{"formula": "NO precursor or reactant on an unpassivated α-Al2O3(0001) surface", "case": "not dissociated, surface concentration 0.73E14 cm-2", "xc": "rev-vdW-DF2//r2SCAN+rVV10", "remark": "not checked against measurements", "binding energy to the surface (negative if bound) [eV]": -0.62}
{"formula": "amorphous In-Ga oxide (In:Ga = 2:1)", "case": "In atom (bonded to 6 O; 3.02 Å from the defect) at interstitial H (charge -1; as H on metal; nearest metals In at 1.8 Å, In at 2.2 Å, In at 2.5 Å, In at 3.0 Å and In at 3.2 Å)", "xc": "r²SCAN", "remark": "such values missed their lab check, which had only other elements; a learned potential made the glass; usually not the lowest form at this charge; includes a lasting rearrangement of the glass", "indium-115 quadrupolar coupling C_Q [MHz]": 136, "quadrupole asymmetry parameter η": 0.34}
{"formula": "monoclinic ZrO2", "sg": "P21/c", "case": "Ge on Zr's site", "xc": "DD-RSH-CAM", "q_min (lowest stable charge state) [e]": -2}
{"formula": "Si-O scission by HF(aq) + H3O⁺(aq) in Si(OH)3-OZr(OH)3 (Zr silicate cluster)", "case": "3 extra explicit H2O, [preassociated etchant] = 1 M, associative mechanism", "xc": "ωB97M-V/SMD//B3LYP-D4", "remark": "this method missed its lab check; includes the metal's uptake of water; the metal may hold too few waters; forms with a further bridge, which can be much lower, were left out", "ΔG of the reactant complex vs. separated reactants (25 °C) [kJ/mol]": -83.6, "ΔG‡(TS1) vs. separated reactants (Si–F formation, 25 °C) [kJ/mol]": -44.8, "ΔG for forming the first intermediate, an adduct, from the separate reactants at 25 °C [kJ/mol]": -57.3, "TS2 free energy vs. free reactants (3 H transfers, 25 °C) [kJ/mol]": -35.2, "second-intermediate free energy referenced to the free reactants (adduct, 25 °C) [kJ/mol]": -68.2, "ΔG(TS3, Si–O cleavage) vs. separated reactants at 25 °C [kJ/mol]": -46.9}
{"formula": "P in place of one W atom 5.1 Å below the Si-terminated tetragonal WSi2(112) surface", "xc": "BEEF-vdW on rescaled rev-vdW-DF2 geometries", "remark": "the same calculation in rev-vdW-DF2 missed its lab check on pure metals", "substitution energy E_sub with PH3 gas minus 3/2 H2 as the P reservoir and solid W as the W reservoir [eV]": 3.88}
{"formula": "Si27C18O45H54 model of organosilicate glass (SiCOH) with a methyl-to-silicon ratio of 2:3", "case": "one Ar atom, closest guest–host pair Ar···H at 2.74 Å, in one cell's bottleneck centred 1.8 Å from the nearest atom of the glass without the guest", "xc": "r2SCAN on r2SCAN+rVV10 geometries", "remark": "not checked against measurements; the glass is a bond-switching model", "permeation barrier (highest point on the lowest-barrier path through the glass, relative to the free gas) [eV]": 0.25, "diffusion barrier (highest point on the lowest-barrier path through the glass, relative to the lowest-energy site) [eV]": 0.31}
{"formula": "a free-standing (111) film of 5 cation layers cut from cubic P-43m HfO2", "case": "with 2 H2O taken up on each face per 44 Å² cell", "xc": "r2SCAN+rVV10", "remark": "not checked against measurements; the film left that phase as it relaxed, and what it became depends on the search; sensitive to the arrangement of H", "average cation Bader charge in cation layer 1 (counted from the surface with the higher vacuum level) [e]": 2.66, "average cation Bader charge in cation layer 2 (counted from the surface with the higher vacuum level) [e]": 2.66, "average cation Bader charge in cation layer 3 (counted from the surface with the higher vacuum level) [e]": 2.66, "average cation Bader charge in cation layer 4 (counted from the surface with the higher vacuum level) [e]": 2.66, "average cation Bader charge in cation layer 5 (counted from the surface with the higher vacuum level) [e]": 2.65}
{"formula": "non-crystalline SiO2 with 4.1 surface OH groups per square nanometer", "case": "reaction [C6H4N3]* + MoCl5 → Cl* + [C6H4N3]MoCl4 at a full inhibitor layer of benzotriazole (bound by benzotriazole + OH* → C6H4N3* + H2O; 2.1 per nm²), 10 Pa gas pressure, 1.45 nm² cell", "xc": "transition-state theory on optB88-vdW//r2SCAN+rVV10", "remark": "not checked against measurements; from a constrained structure, not a true saddle; one patch of a glass that a learned potential made; the slab has a lower form; with estimated vibrations", "base-10 logarithm of the per-site net rate in s⁻¹ at 250 °C, assuming no competing reactions": -9.4, "base-10 logarithm of the per-site net rate in s⁻¹ at 400 °C, assuming no competing reactions": -7.5, "base-10 logarithm of the per-site net rate in s⁻¹ at 550 °C, assuming no competing reactions": -6.2}
{"formula": "gas-phase dissociative ionization e⁻ + GaMe(OMe) → Ga(OMe)⁺ + CH3 + 2 e⁻", "xc": "PBE0-D3(BJ)//ωB97X-D3(BJ)", "remark": "not checked against measurements", "thermochemical threshold at 0 K [eV]": 9.79}
{"formula": "hexagonal InN", "case": "Mo substituting for In, atoms exchanged with reservoirs of the pure elements", "xc": "HSE06", "remark": "an unsure finite-size correction; a hybrid suits this metal reservoir poorly; not checked against measurements", "energy of defect formation with the Fermi level at the gap centre [eV]": -2.84, "stable charge state q at midgap E_F [e]": 3, "formation energy at the VBM for charge state +3 [eV]": -3.86}
{"formula": "amorphous 5:1:3 indium-gallium-zinc oxide", "case": "O atom (bonded to 2 In and 1 Zn; to 3 In and 1 Zn without the defect; 2.76 Å from the defect) at an O vacancy (charge +2; the missing O was bonded to 3 In; nearest metals In at 2.3 Å, In at 2.6 Å, In at 2.6 Å, Zn at 2.9 Å and In at 2.9 Å)", "xc": "r²SCAN", "remark": "not checked against measurements; a learned potential made the glass; without the cell's charged background, about 0.2 eV higher per unit of positive charge; with the core hole its sign may differ", "ΔE_B(O 1s, initial state) with respect to the pristine-film O average [eV]": 0.14, "O 1s binding energy shift without final-state effects, relative to the same atom in the absence of the defect [eV]": 0.37}
{"formula": "gaseous CoH(CO)2", "case": "name: dicarbonylhydridocobalt", "xc": "PBE0-D3(BJ)//ωB97X-D3(BJ)", "remark": "not checked against measurements", "vertical IE [eV]": 8.60, "adiabatic ionization energy [eV]": 7.61, "vertical electron affinity [eV]": 0.92}
{"formula": "dissociation of adsorbed SiH2F into adsorbed SiH2 and adsorbed F on the Si-terminated (021) surface of C49-TiSi2 (indexed with a < c < b)", "xc": "r2SCAN+rVV10//rev-vdW-DF2", "remark": "the same calculation in rev-vdW-DF2 missed its lab check", "activation energy from the adsorbed reactant [eV]": 0.87}
{"formula": "amorphous In-Ga-Zn oxide (In:Ga:Zn = 3:1:2)", "case": "O atom (of a hydroxyl; neighbours Zn at 2.02 Å (which has 4 O), In at 2.13 Å (5 O), In at 2.38 Å (5 O); H at 0.970 Å; 0.97 Å from the defect) at interstitial H (charge +1; as a hydroxyl; nearest metals Zn at 2.5 Å, In at 2.5 Å, Zn at 2.7 Å, In at 2.8 Å and Ga at 3.5 Å), 1 eV broadening, energy scale calibrated to ZnO's measured peak", "xc": "LAK with a full core hole on r2SCAN geometries", "remark": "such values missed their lab check; a learned potential made the glass; includes a lasting rearrangement of the glass", "oxygen K-edge photoabsorption onset (defined by σ reaching 0.25 Mb) [eV]": 533.76, "O K-edge XAS centroid (528–548 eV) [eV]": 539.43, "energy of the 1st of 3 peaks in the oxygen K-edge X-ray absorption spectrum [eV]": 535.4, "energy of the 2nd of 3 peaks in the O K-edge XANES [eV]": 540.0, "position of the 3rd of 3 oxygen K-edge X-ray absorption peaks [eV]": 543.6}
{"formula": "gaseous OsO2Cl⁺", "case": "singlet, cation of: chlorodioxoosmium", "xc": "ωB97X-D3(BJ)", "centre-to-ligand Os–O distance [angstrom]": 1.647, "Os–Cl interatomic distance [angstrom]": 2.122, "Cl–Os–O interatomic angle [degrees]": 122, "∠O–Os–O [degrees]": 115}
{"formula": "amorphous TiN with one Ti atom replaced by Rh", "case": "site-averaged", "xc": "r²SCAN", "remark": "not checked against measurements; a learned potential made the glass", "substitutional formation energy referenced to bulk Rh and bulk Ti [eV]": 2.92}
{"formula": "substitutional Hf at a top-layer Al site of the Al-terminated Al3Ta(110) surface", "xc": "rev-vdW-DF2", "remark": "this method missed its lab check on pure metals", "Hf_Al defect formation energy with chemical potentials from solid Hf and solid Al [eV]": 1.37, "impurity segregation energy, E(this site) − E(same site type 5.3 Å deep) [eV]": 0.12}
{"formula": "amorphous Ga-Zn oxide (Ga:Zn = 5:1)", "case": "Zn atom (bonded to 4 O at 1.86 to 2.06 Å), defect-free, quenched sample 2", "xc": "LAK on r2SCAN geometries", "remark": "such values missed their lab check; a learned potential made the glass", "C_Q (e²qQ/h) of ⁶⁷Zn [MHz]": 25.0}
{"formula": "isolated AlN(110) slab of 10 cation planes built from the B1 (Fm-3m) phase", "case": "clean slab", "xc": "PBEsol on r2SCAN+rVV10 geometries", "remark": "not checked against measurements", "γ_surf (mean of both faces) [J m-2]": 3.4, "total energy minus that of bulk wurtzite (B4, P63mc) [meV per cation]": 698.2, "energy of the crystal that it was cut from relative to the bulk wurtzite (P63mc) phase [meV per cation]": 207.2, "abs. face-to-face vacuum-level offset [eV]": 0.01}
{"formula": "GaN(0001), with H on three in four of the top Ga atoms", "case": "surface Ga atom (bonded to H and 3 N; level with the surface's top heavy atom; one of 9 alike)", "xc": "HSE06 ΔSCF on r2SCAN+rVV10 geometries", "remark": "its lab check passed, but had no case like this; the slab has an unscreened polarization field; the slab's own field lowers the top's lines by roughly 0.2 eV against the substrate's", "Ga 2p3/2 binding energy shift relative to the substrate peak [eV]": -0.36}
{"formula": "HfN", "sg": "Fm-3m, #225", "case": "Co diffusion by exchange with a vacancy, substitutional on the Hf site, paired with V_Hf", "xc": "optB86b-vdW on r2SCAN geometries", "remark": "the same calculation in r2SCAN missed its lab check", "Q at fixed vacancy concentration [eV]": 3.01}
{"formula": "monoclinic (P21/c) Hf0.5Zr0.5O2 with Y on 9.38% of the cation sites and P on 9.38% of the cation sites", "case": "stress-free, one quasi-random Hf13Zr13Y3P3O64 cell", "xc": "r2SCAN+rVV10", "remark": "a more distorted form of the stress-free monoclinic phase is lower", "average Born effective charge of Y [e]": 3.93, "average Born effective charge of Hf [e]": 5.08, "average Born effective charge of Zr [e]": 5.23, "average Born effective charge of P [e]": 4.54, "average Born effective charge of O [e]": -2.49}
{"formula": "NiSi", "sg": "Pnma", "case": "interstitial Ti", "xc": "PBEsol on r2SCAN geometries", "remark": "not checked against measurements; it pushes an atom of Ni off its site", "dissolution energy of Ti, referenced to bulk Ti [eV]": 1.81}
{"formula": "reaction IrH(PF3)4(g) + SiH3N(CH3)2(g) → IrSi(s) + HN(CH3)2(g) + 4 PF3(g) + 3/2 H2(g)", "xc": "CCSD(T) with measured sublimation enthalpies and rev-vdW-DF2's formation energy of the solid", "enthalpy of reaction at 298 K [eV]": 1.32}
{"formula": "removal of NH2 from gaseous Sc(NH2)2 to leave Sc(NH2)", "xc": "PBE0-D3(BJ)//ωB97X-D3(BJ)", "remark": "not checked against measurements", "dissociation energy at 0 K [eV]": 3.92}
{"formula": "gaseous TiCp2Cl2⁺", "case": "doublet, cation of: dichlorobis(cyclopentadienyl)titanium", "xc": "ωB97X-D3(BJ)", "vibrational zero-point energy [eV]": 4.731}
{"formula": "amorphous phase of InGaZnO4 (270 K/ps quench)", "case": "O atom (bonded to 1 In, 1 Ga and 2 Zn; 3.62 Å from the defect) at interstitial H (charge +1; as a hydroxyl; nearest metals Zn at 2.4 Å, Zn at 2.5 Å, Ga at 2.6 Å, In at 2.8 Å and Zn at 2.8 Å)", "xc": "LAK on r2SCAN geometries", "remark": "such values missed their lab check; a learned potential made the glass; includes a lasting rearrangement of the glass", "C_Q (e²qQ/h) of ¹⁷O [MHz]": -1.41}
{"formula": "the reaction MoCp(NO)* → Mo(NO)* + (Cp)* on Mo(110)", "xc": "r2SCAN+rVV10//rev-vdW-DF2", "remark": "this method puts whole depositions too far uphill; a ligand is bound by another atom than usual", "surface reaction energy ΔE, each adsorbate in its own cell [eV]": 0.18}
{"formula": "InGaZnO4 (R3m) containing 3.1×10²¹ cm⁻³ of Sb_Zn defects (25% of Zn sites)", "case": "crystalline, Ga and Zn in distinct layers, ordered neutral dopants, lattice constants fixed at pristine r2SCAN values, dopant site symmetry m, SOC neglected", "xc": "HSE06 on r2SCAN geometries", "remark": "not checked against measurements", "CBM energy of the doped crystal relative to the pristine CBM, after alignment at the host cores [eV]": 0.627, "unfolded weight at the conduction band edge E_c [%]": 52, "antimony character of the conduction band edge [%]": 15}
{"formula": "gas-phase reaction BH2F → BHF + H", "xc": "a collision-limit estimate on PBE0-D3(BJ)", "remark": "not checked against measurements", "log10 of the upper-bound first-order rate constant (s⁻¹) in the high-pressure limit at 200 °C": -29.4, "log10 of the upper-bound first-order rate constant (s⁻¹) in the high-pressure limit at 300 °C": -21.3, "log10 of the upper-bound first-order rate constant (s⁻¹) in the high-pressure limit at 400 °C": -15.6}
{"formula": "gas-phase reaction CoCp(CO) + HOSiH2OSiH2OH → CoH(OSiH2OSiH2OH)Cp(CO)", "case": "second reactant: a molecular model of a pair of neighbouring silanols; surface modeled: silica", "xc": "PBE0-D3(BJ)//ωB97X-D3(BJ)", "remark": "not checked against measurements; a proton relay through the neighboring OH wasn't searched, and can be far lower", "enthalpy of the singlet transition state relative to the separated reactants at 298 K [kJ/mol]": 84.1}
{"formula": "ordered Hf0.5Zr0.5O2", "sg": "P-1, #2", "case": "interstitial C, alloy with ordered site occupancies", "xc": "r2SCAN with HSE06 band edges", "remark": "a further charge may be stable; a lower state may be missing", "most positive stable charge state [e]": 4, "q_min (lowest stable charge state) [e]": 0.00}